DFT results

Task: estimate the PET-OMAD-S (machine-learned potential) result for Ti5Ta (P-62m) (remark: doubtful: the cell is unstable against strain in DFT).
Answer: shear modulus (Hill average) 53.73 GPa, Young's modulus (Hill average) 140.7 GPa, elastic constant C11 199.8 GPa, elastic constant C12 81.00 GPa, elastic constant C13 81.81 GPa and elastic constant C33 218.2 GPa

Task: estimate the HISS result for tetragonal CuIn$_{4}$AlTe$_{8}$ (copper indium aluminum telluride) (P$\bar{4}$2m, No. 111).
Answer: theoretical smallest direct gap 1.436 eV